Simulation summary

RbCu3S2 [#12] / HSE / formation energy per atom: -0.6 eV per atom
CsAl2S3Br [C2] / r2SCAN+rVV10 / formation energy per atom: -1.4 eV per atom
Cd7Te6Br2 [#115] / r2SCAN+rVV10 / effective mass of electrons: 0.12 m₀
CsKNb2O6 [#160] / r²SCAN / ion-clamped dielectric constant (r²SCAN): 4.59
LaNi2Sb2 [#129] / GGA-PBEsol / lowest Γ-point optical vibrational wavenumber: -24 cm⁻¹ / ω_max(Γ) without LO-TO splitting: 234 cm⁻¹
TiOF2 [#123] / the Bethe-Salpeter equation (on r2SCAN's bands) / BSE binding energy of the lowest singlet exciton: 0.960 eV / energy separation from S1 to the first bright excitonic state: 60 meV / total oscillator strength per unit volume of the lowest-energy bright exciton: 9.55 per nm³ / lowest bright exciton oscillator strength for optimally polarised light: 28.6 per nm³ / singlet–triplet exchange splitting of the lowest exciton: 106.6 meV
Hg4SbCl5 [#1] / r2SCAN+rVV10 / magnetic moment per atom: 0.0 μB/atom
AlTi4N3 [#187] / phonons alone in r2SCAN, at 300 K / r2SCAN electron mean free path at 300 K: 14.1 nm